At the optB86b-vdW on r2SCAN geometries level, dissolved Ir in VN in P-6m2 (rich limits set by the pure elements or spontaneous vacancies, ignoring other compounds) (remark: the same calculation in r2SCAN missed its lab check; may not be converged with the cell's size; this route is in doubt) shows an equilibrium activation energy Q for diffusion via N vacancies in the V-rich limit, measured from its lowest-energy site of 5.57 eV and an equilibrium activation energy Q for diffusion via N vacancies in the N-rich limit, measured from its lowest-energy site of 13.77 eV.
At the r²SCAN level, Sb solute in niobium nitride in P-6m2 (element-rich limits at μ_i = μ_i(pure element) or where a vacancy formation energy reaches zero, other compounds neglected) (remark: this method missed its lab check; this route is in doubt) shows a Q (V_N mechanism, equilibrium, Nb-rich, from the most stable site) of 7.53 eV and an equilibrium activation energy Q for diffusion via N vacancies in the N-rich limit, measured from its lowest-energy site of 15.50 eV.